Calculated properties

compound & case & method & energy of mixing from TiPtSe3Te and TiPtS3Te as such sheets [meV/atom] \\
\hline
TiPtSe$_{2}$STe & sheet & PET-MAD-S 1.6 (machine-learned potential) & 2.503 \\